DFT results

HSE06 predicts that a vacancy of O next to a vacancy of Zr in HfZrO4 (Pc) (on the O site with 2 Hf + 2 Zr neighbours at a mean 2.19 Å, net spin 0 μB at charge +2 and 1 μB at charge +1, in a metastable form at charge +1) (remark: a lower electronic state was found; one vibration describes it poorly; the host also self-traps holes; such barriers missed their lab check, and real ones can be far lower) has a classical hole-capture energy barrier from the crossing of the configuration-coordinate curves, initial charge +1 of 0.57 eV.

DD-r²SCAN gives Li on Ga's site next to a vacancy of O in beta-Ga2O3 (C2/m) (on the Ga site with 4 O neighbours at a mean 1.84 Å and the O site with 3 Ga neighbours at a mean 1.91 Å, net spin 2 μB at charge +2 and 1 μB at charge +1) (remark: from an extrapolated curve; such barriers missed their lab check, and real ones can be far lower) a classical e⁻ capture barrier (CCD curve crossing, q_initial = +2) of 1.14 eV.

r²SCAN predicts that a complex of a vacancy on the N sublattice and a C dopant on a Si site in beta-Si3N4 (N site in a shell of 3 Si, mean radius 1.74 Å, charge states -1 and -2 with net moments of 0 μB and 1 μB respectively, the -1 state being metastable) (remark: such barriers missed their lab check, and real ones can be far lower) has a classical e⁻ capture barrier (CCD curve crossing, q_initial = -1) of 0.34 eV, an activation barrier for capture of an electron at charge -1, Marcus model of 0.32 eV, a classical hole-capture energy barrier from the crossing of the configuration-coordinate curves, initial charge -2 of 2.49 eV and a Marcus-theory energy barrier to hole capture, initial charge -2 of 1.68 eV.

DD-r²SCAN gives In on Hf's site next to Lu on Hf's site in monoclinic HfO2 (P21/c) (net spin 0 μB at charge 0 and 1 μB at charge -1) (remark: one charge is never the lowest (negative U); the carrier changes its orbital on the way; one vibration describes it poorly; the host also self-traps holes; such barriers missed their lab check, and real ones can be far lower) a classical hole-capture energy barrier from the crossing of the configuration-coordinate curves, initial charge -1 of 0.43 eV.

DD-r²SCAN gives a complex of a vacancy on the Si sublattice and a Ga dopant on a Si site in 4H-SiC (h-site Si next to h-site Si, N↑ − N↓ equivalent to 1 μB with defect charge 0 and 2 μB with defect charge -1, not the ground-state form but a metastable one at charge -1) (remark: the same atoms are lower as another defect; may be a broken-symmetry spin state; the spin is unsure; the pair isn't bound at some charges; such barriers missed their lab check, and real ones can be far lower) a classical hole-capture energy barrier from the crossing of the configuration-coordinate curves, initial charge -1 of 0.32 eV and a Marcus-theory energy barrier to hole capture, initial charge -1 of 0.19 eV.

r²SCAN gives a Te dopant on an O site in bixbyite In2O3 (M_tot = 1 μ_B at q = +5, M_tot = 0 μ_B at q = +4) (remark: one charge is never the lowest (negative U); it has rearranged away from the named sites; an unsure charge correction; one charge would lose its carrier to a band; from an extrapolated curve; such barriers missed their lab check, and real ones can be far lower) a classical e⁻ capture barrier (CCD curve crossing, q_initial = +5) of 0.24 eV.